Computed values

r²SCAN+rVV10 predicts that CuAlSnSe4 [I-4] has a shear modulus of 24 GPa and a Young's modulus of 60 GPa.

r²SCAN predicts that Ta2Co3Si [P63/mmc] has a shear modulus of 135 GPa and a Young's modulus of 346 GPa.

r²SCAN gives Sc3TiNi4 [P4/mmm] a shear modulus of 51 GPa and a Young's modulus of 135 GPa.

r²SCAN+rVV10 gives HgAlSbTe [R3m] a shear modulus of 22 GPa and a Young's modulus of 57 GPa.

r²SCAN predicts that ScInS3 [Fddd] has a shear modulus of 33 GPa and a Young's modulus of 83 GPa.

r²SCAN predicts that B2 PdCu [Pm-3m] has a shear modulus of 50 GPa and a Young's modulus of 137 GPa.

r²SCAN predicts that Sc3CBi [Pm-3m] has a shear modulus of 72 GPa and a Young's modulus of 174 GPa.

r²SCAN+U gives CuNi2TeO6 [P1] a shear modulus of 67 GPa and a Young's modulus of 177 GPa.

r²SCAN gives Mg2Al3B10 [P6/mmm] a shear modulus of 126 GPa and a Young's modulus of 307 GPa.

r²SCAN predicts that triclinic RuP4 has a shear modulus of 116 GPa and a Young's modulus of 280 GPa.

r²SCAN gives olivine-type LiScSiO4 a shear modulus of 70 GPa and a Young's modulus of 174 GPa.

r²SCAN gives BaY2NiO5 [Immm] a shear modulus of 76 GPa and a Young's modulus of 195 GPa.